Computed values

When HfNbO₄ (P-4m2, tetragonal) is calculated with PBEsol, the V/N is 10.5 A^3/atom. When B₂CS (R3m, rhombohedral) is calculated with LDA, the computed smallest valence-to-conduction band gap at the same k-point is 2.798 eV. When GdCr4Ga2 (P42/mnm) is calculated with PBE+U, the V/N is 16.1 A^3/atom. We ran GFN1-xTB (tight binding) on In₂GaAlN₄ (P3m1, trigonal) (P3m1 order with 20% unlike pairs) and found that its V/N is 14.9 A^3/atom. When NbW₃Se₈ (Imm2, orthorhombic) (-4.5% uniaxial strain along [001], other dimensions held) is calculated with PBE+D3(BJ), the computed band gap E_g is 0.00 eV. We ran rev-vdW-DF2 on SiGeC2 (P-6m2) (-2.25% biaxial strain in the (10-10) plane) and found that its V/N is 14.5 A^3/atom. We ran MACE-MPA-0 (machine-learned potential) on TlGaPAs (Pmm2, orthorhombic) (-1.5% biaxial strain in the (001) plane) and found that its strain-induced change in total energy is 2.219 meV/atom and its average of the two in-plane principal stresses (tension taken as positive) is -0.954 GPa. We ran HSE03 on WMo₃S₆Se₂ (P3m1, trigonal) and found that its computed band gap E_g is 0.81 eV.